Calculated properties

BaAuZn2Si in #107 / r2SCAN / a-axis length 4.421 angstrom / c-axis length 10.95 angstrom